DFT results

In on Ru's site in amorphous Ru80P20, mean over sites / r2SCAN (remark: not checked against measurements; a learned potential made the glass; some hops end in hardly any well; only 2 sites gave a value; sites were chosen for an easy hop of the host's atom) / ΔE‡ for the hop into a neighboring Ru vacancy: 0.57 eV
Ti on Ru's site in amorphous Ru72B28, mean over sites / PBEsol on r²SCAN geometries (remark: not checked against measurements; a learned potential made the glass; only 1 site gave a value; sites were chosen for an easy hop of the host's atom) / ΔE‡ for the hop into a neighboring Ru vacancy: 1.08 eV